Simulation summary

Within optB88-vdW//r2SCAN+rVV10, the reaction MoO2Cl2 → MoO2Cl* + Cl* on clean (010) surface of orthorhombic NiSi (Pnma, b < a and b < c) (simulation cell cross-section 1.13 nm²) (remark: not checked against measurements; the slab has a lower form) is found to have a reaction energy with the products still adsorbed, referenced to the separated reactants of -3.24 eV.
Within ωB97M-V//r2SCAN+rVV10, the reaction N-H* + HfCl4 → N-HfCl3* + HCl on aminated monoclinic HfO2(001) surface with 3.8 NH2 and 3.8 OH groups per nm² (all in bridging sites) (simulation cell cross-section 1.06 nm²) (remark: not checked against measurements; the slab has a lower form) is found to have a reaction energy with the products still adsorbed, referenced to the separated reactants of -1.61 eV, a reaction energy between isolated reactants and isolated products of -1.18 eV and an energy required to desorb the gaseous product of 0.43 eV.
Within optB88-vdW//r2SCAN+rVV10, the reaction [C6H5S]* + MoCl5 → Cl* + [C6H5S]MoCl4* at a full inhibitor layer of benzenethiol (bound by PhSH → C6H5S* + ½ H2; 2.8 per nm²) on clean (100)-oriented TiN surface (simulation cell cross-section 1.78 nm²) (remark: not checked against measurements) is found to have a reaction energy between isolated reactants and isolated products of 0.35 eV.
Within optB88-vdW//r2SCAN+rVV10, the reaction Ru(tmm)(CO)3 → RuC6H6O2* + CO* (Ru(tmm)(CO)3 = tricarbonyl(trimethylenemethane)ruthenium) at a full inhibitor layer of aniline (bound by aniline → C6H6N* + ½ H2; 3.9 per nm²) on Mo(110)-(2×1)-O (0.5 ML, threefold hollow sites) (simulation cell cross-section 1.82 nm²) (remark: not checked against measurements; the inhibitors move aside, over an unknown barrier) is found to have a reaction energy with the products still adsorbed, referenced to the separated reactants of 1.60 eV.
Within optB88-vdW//r2SCAN+rVV10, the reaction O-H* + MoO2Cl2 → O-MoOCl2(OH)* on Si0.5Ge0.5(100):OH,H with OH on Si and H on Ge in each dimer, alternating sides along the row (simulation cell cross-section 1.22 nm²) (remark: not checked against measurements; one random arrangement of the alloy) is found to have a reaction energy with the products still adsorbed, referenced to the separated reactants of -1.02 eV.
The reaction O-H* + Co(iPr-amd)2 → O-Co(iPr-amd)* + HiPr-amd (Co(iPr-amd)2 = bis(N,N'-diisopropylacetamidinato)cobalt) on methyl-terminated amorphous SiO2 with residual OH (2.8 Si-CH3 and 1.4 OH per nm²), a model of SiOCH (simulation cell cross-section 1.45 nm²) was studied in optB88-vdW//r2SCAN+rVV10 (remark: not checked against measurements; one patch of a glass that a learned potential made; the slab may have a lower form), where its reaction energy with the products still adsorbed, referenced to the separated reactants equals -1.99 eV, its reaction energy between isolated reactants and isolated products equals -0.70 eV and its energy required to desorb the gaseous product equals 1.30 eV.
Within optB88-vdW//r2SCAN+rVV10, the reaction HfCp(OMe)3 → C8H13HfO3* + H* (by C-H scission; HfCp(OMe)3 = (cyclopentadienyl)trimethoxohafnium) on clean C54-TiSi2(001) (simulation cell cross-section 1.57 nm²) (remark: not checked against measurements; other bonds change too; the slab has a lower form) is found to have a reaction energy with the products still adsorbed, referenced to the separated reactants of -3.06 eV.
The reaction MoCl5 → MoCl4* + Cl* at a full inhibitor layer of octylphosphonic acid (bound by OctPO3H2 → PC8H18O3* + ½ H2; 5.4 per nm²), less one molecule per cell, on bare tungsten(110) (simulation cell cross-section 1.48 nm²) was studied in optB88-vdW//r2SCAN+rVV10 (remark: not checked against measurements; includes a rearrangement of the surface; other bonds change too; the inhibitors move aside, over an unknown barrier; the reference layer relaxed to a lower form), where its reaction energy with the products still adsorbed, referenced to the separated reactants equals -2.95 eV.
The reaction Ru(PhEt)(Et-chd) → Ru(PhEt)* + Et-chd (Ru(PhEt)(Et-chd) = (1-ethyl-1,4-cyclohexadiene)(ethylbenzene)ruthenium) on amorphous Si2N2O with 1.7 NH2, 3.4 OH and 3.4 NH per nm² (1.18 nm² cell) was studied in optB88-vdW//r2SCAN+rVV10 (remark: not checked against measurements; its edge-sharing tetrahedra may be unusually reactive; one patch of a glass that a learned potential made; the slab has a lower form), where its reaction energy between isolated reactants and isolated products equals 1.56 eV.
The reaction [C2H3O2]* + Ta(NMe2)5 → NMe2* + [C2H3O2]Ta(NMe2)4* (Ta(NMe2)5 = pentakis(dimethylamido)tantalum) at a full inhibitor layer of acetic acid (bound by AcOH → C2H3O2* + ½ H2; 5.2 per nm²), less one molecule per cell, on bare cubic TaN(100), distorted (simulation cell cross-section 1.54 nm²) was studied in rev-vdW-DF2//r2SCAN+rVV10 (remark: not checked against measurements; its electronic state is in doubt; other bonds change too; the ideal slab's distortion is peculiar to this cell), where its reaction energy with the products still adsorbed, referenced to the separated reactants equals 0.13 eV.
The reaction Ru(cymene)(chd·H)* + H2 → RuH(cymene)* + chd·H2 on Si(100)-(2×1), with one H on each dimer atom, carrying the product of Si-H* + Ru(cymene)(chd) → Si-Ru(cymene)(chd·H)* (1.18 nm² cell) was studied in optB88-vdW//r2SCAN+rVV10 (remark: not checked against measurements; the gaseous product is hardly bound there; the precursor's own reaction is doubtful), where its reaction energy with the products still adsorbed, referenced to the separated reactants equals -0.26 eV.
The reaction Mo(C6H6)* + H2 → MoH(C6H6)* + H* (with that H on an atom that held the fragment) on amorphous WO3 with 4.1 OH per nm² (a model of tungsten's native oxide), carrying the product of Mo(C6H6)2 → Mo(C6H6)* + C6H6 (simulation cell cross-section 1.46 nm²) was studied in optB88-vdW//r2SCAN+rVV10 (remark: not checked against measurements; one patch of a glass that a learned potential made; the precursor's own reaction is doubtful), where its reaction energy with the products still adsorbed, referenced to the separated reactants equals 0.30 eV.
The reaction Ru(C6H6)(chd) → Ru(C6H6)* + chd (Ru(C6H6)(chd) = (benzene)(1,3-cyclohexadiene)ruthenium) on hydroxylated monoclinic ZrO2(-111) with 4.5 bridging OH nm⁻² (simulation cell cross-section 1.33 nm²) was studied in HSE06-D3(BJ)//r2SCAN+rVV10 (remark: not checked against measurements), where its reaction energy with the products still adsorbed, referenced to the separated reactants equals 0.29 eV, its reaction energy between isolated reactants and isolated products equals 1.07 eV, its annealed-surface reaction energy, separated reactants to separated products equals 0.86 eV and its energy required to desorb the gaseous product equals 0.79 eV.
Within r2SCAN+rVV10, the reaction HfCpCl3 → Hf(C5H5)Cl2* + Cl* (HfCpCl3 = trichloro(cyclopentadienyl)hafnium) at a full inhibitor layer of acetic acid (bound by AcOH → C2H3O2* + ½ H2; 6.7 per nm²), less one molecule per cell, on bare copper(111) (simulation cell cross-section 1.48 nm²) (remark: not checked against measurements; the inhibitors move aside, over an unknown barrier) is found to have a reaction energy with the products still adsorbed, referenced to the separated reactants of -0.90 eV.
Within optB88-vdW//r2SCAN+rVV10, the reaction Ru(dmbd)(CO)3 → RuC9H10O3* (in which the surface's O-H bond parts; Ru(dmbd)(CO)3 = tricarbonyl(2,3-dimethylbutadiene)ruthenium) on (0001)-oriented wurtzite ZnO with a hydroxyl-terminated surface carrying 5.6 bridged OH groups/nm² (simulation cell cross-section 1.08 nm²) (remark: not checked against measurements; the polar slab has an unscreened field) is found to have a reaction energy from the separated reactants to the adsorbed products, with the surface annealed of -1.16 eV.
The reaction HfCl4 → HfCl3* + Cl* on H-capped germanium (100)-(2×1) surface, one H on each atom of the dimers (simulation cell cross-section 1.28 nm²) was studied in rev-vdW-DF2//r2SCAN+rVV10 (remark: not checked against measurements), where its reaction energy with the products still adsorbed, referenced to the separated reactants equals 0.68 eV.
The reaction O-H* + MoCl5 → O-MoCl4* + HCl on GaN(0001) with 75% of the surface Ga atoms bearing OH and 25% bearing H2O (simulation cell cross-section 1.05 nm²) was studied in rev-vdW-DF2//r2SCAN+rVV10 (remark: not checked against measurements; other bonds change too; the polar slab has an unscreened field; the slab has a lower form), where its reaction energy with the products still adsorbed, referenced to the separated reactants equals -0.90 eV, its reaction energy between isolated reactants and isolated products equals -0.65 eV and its energy required to desorb the gaseous product equals 0.26 eV.
Within optB88-vdW//r2SCAN+rVV10, the reaction [C6H5O]* + MoCl5 → Cl* + [C6H5O]MoCl4 at a full inhibitor layer of phenol (bound by phenol → C6H5O* + H*; 1.7 per nm²) on amorphous Si3N4, surface groups: 4.3 NH2/nm² + 4.3 NH/nm² (simulation cell cross-section 1.16 nm²) (remark: not checked against measurements; its edge-sharing tetrahedra may be unusually reactive; one patch of a glass that a learned potential made; the slab has a lower form) is found to have a reaction energy with the products still adsorbed, referenced to the separated reactants of -1.16 eV and a reaction energy between isolated reactants and isolated products of 0.21 eV.
Within optB88-vdW//r2SCAN+rVV10, the reaction [C6H6N]* + Ru(tmm)(CO)3 → [C6H6N]Ru(tmm)(CO)2* + CO (Ru(tmm)(CO)3 = tricarbonyl(trimethylenemethane)ruthenium) at a full inhibitor layer of aniline (bound by aniline → C6H6N* + ½ H2; 3.4 per nm²), less one molecule per cell, on bare WC(0001), W termination (simulation cell cross-section 0.88 nm²) (remark: not checked against measurements; the layer has a lower form) is found to have a reaction energy with the products still adsorbed, referenced to the separated reactants of -1.82 eV and a reaction energy between isolated reactants and isolated products of 0.57 eV.
Within optB88-vdW//r2SCAN+rVV10, the reaction [C6H5O3P]H* + Ru(EtCp)2 → [C6H5O3P]Ru(EtCp)* + EtCpH (Ru(EtCp)2 = bis(ethylcyclopentadienyl)ruthenium) at a full inhibitor layer of phenylphosphonic acid (bound by PhPO3H2 → PC6H6O3* + ½ H2; 1.9 per nm²) on bare ruthenium(0001) (simulation cell cross-section 1.57 nm²) (remark: not checked against measurements) is found to have a reaction energy with the products still adsorbed, referenced to the separated reactants of -0.68 eV and a reaction energy between isolated reactants and isolated products of 1.19 eV.
The reaction Ru(chd)(CO)3 → C9H7O3Ru* + H* (by C-H scission; Ru(chd)(CO)3 = tricarbonyl(1,3-cyclohexadiene)ruthenium) on disordered RuO2 layer on Ru(0001), with 3.8 OH per nm² (a model of ruthenium's native oxide) (1.57 nm² cell) was studied in optB88-vdW//r2SCAN+rVV10 (remark: not checked against measurements; its electronic state is in doubt; one patch of a glass that a learned potential made), where its reaction energy with the products still adsorbed, referenced to the separated reactants equals -1.50 eV.
Within r2SCAN+rVV10, the reaction O-[C5H5N]* + MoO2Cl2 → O-MoOCl2(O[C5H5N])* at a full inhibitor layer of pyridine (bound by pyridine → C5H4N* + H*; 2.0 per nm²), less one molecule per cell, on amorphous MoO3 with 4.1 OH per nm² (a model of molybdenum's native oxide) (1.46 nm² cell) (remark: not checked against measurements; one patch of a glass that a learned potential made) is found to have a reaction energy with the products still adsorbed, referenced to the separated reactants of -0.15 eV.
The reaction Ru(acac)2(CO)2 → C12H13O6Ru* + H* (by C-H scission; Ru(acac)2(CO)2 = bis(acetylacetonato)dicarbonylruthenium) on bare cobalt(0001) (simulation cell cross-section 1.47 nm²) was studied in r2SCAN+rVV10 (remark: not checked against measurements), where its reaction energy from the separated reactants to the adsorbed products, with the surface annealed equals -2.82 eV.
Within optB88-vdW//r2SCAN+rVV10, the reaction Ru(acac)3 → Ru(acac)2* + acac* (Ru(acac)3 = tris(acetylacetonato)ruthenium) on non-crystalline Al2O3 with 7.2 surface OH groups per square nanometer (simulation cell cross-section 2.22 nm²) (remark: not checked against measurements; one patch of a glass that a learned potential made; the slab has a lower form) is found to have a reaction energy with the products still adsorbed, referenced to the separated reactants of -0.50 eV.